cadmoselite (CdSe) by HSE -> computed energy gap 1.56 eV; vs measured: band gap 1.7 eV (bulk)
rocksalt MgSe by HSE -> computed energy gap 2.65 eV; vs measured: MgSe (zinc blende, F-43m): band gap 4.05 eV (300 K)
Mg7ZnO8 (space group Pmmm) by HSE -> computed energy gap 5.74 eV
Ca2YS3 (space group P-3m1) by r2SCAN+D3(BJ) -> computed energy gap 0.00 eV
BeCl2 (space group I-42d) by HSE12 -> computed energy gap 8.30 eV
InB3P2Sb2 (space group C2) by HSE -> computed energy gap 0.56 eV
Pt2Te (space group P63/mmc) by vdW-DF-cx -> computed energy gap 0.00 eV
YLaAg4 (space group F-43m) by rSCAN -> computed energy gap 0.00 eV
InCu2Y (space group Fm-3m), on the lattice of HfCu2In by LDA+SOC -> computed energy gap 0.00 eV
CuRuHf2 (space group P4/mmm) by HSE -> computed energy gap 0.00 eV
In2RuHf3 (space group P4/mmm) by LAK -> computed energy gap 0.00 eV
Au4Sr4As3P (space group Imm2) by PBEsol+D3(BJ) (remark: doubtful: the gap is so narrow that the bands may be crossed or inverted) -> computed energy gap 0.13 eV